Simulation summary

| Formula | Space group | Case | Method | Remark | Result |
|---|---|---|---|---|---|
| reaction in which H2O2 in water oxidizes the silicon–germanium bond of the SiGe model cluster SiHF2-GeH3 | - | 3 further explicit waters, etchant at 1 mol/L, multistep oxidation | PBE0-D3(BJ)/SMD//B3LYP-D4 | this method missed its lab check; the change with temperature is unreliable; ωB97M-V's barriers for Ge and SiGe are far above those from measured etch rates | base-10 logarithm of the per-bond Eyring rate in s⁻¹ at 80 °C and an etchant concentration of 1 mol L⁻¹ 4.3 |
| sapphire (Al2O3) | - | vacancy–F defect pair (VAl–FO), charge 0, spin 1, about C1 symmetry, nucleus: Al with 6 O at 1.84 to 2.00 Å, 1.87 Å from the atom with the most spin | PBEsol on HSE06 geometries | - | ²⁷Al nuclear quadrupole coupling constant (NQCC) -1.94 MHz; net spin within the atom's Voronoi cell -0.003 electrons |
| 2H-stacked MoSe2 (P63/mmc) in which niobium substitutes for 4.17% of the molybdenum atoms (impurity density 6.7×10²⁰ cm⁻³) | - | bulk layered crystal, periodic array of neutral dopants, at the undoped r2SCAN+rVV10 lattice, no spin-orbit coupling | LAK on r²SCAN+rVV10 geometries | the same calculation in HSE06 missed its lab check; the sampled k-points may miss some valleys | hole optical effective mass (undoped host, same hole concentration, jellium background) 0.993 m₀; unscreened plasma energy Ep of the host crystal with the same hole density compensated by jellium instead of dopant ions 0.967 eV |
| cubic NiAl | Pm-3m | (3 -1 1) facet, unreconstructed, vicinal to Al-ended (100), second lowest-energy edge termination in PBEsol at midway chemical potentials, whose least coordinated atom is Al with 6 neighbours, stoichiometric | PBEsol | not checked against measurements | γ_surf (chemical potentials midway between the pure elements' limits) 2.24 J/m² |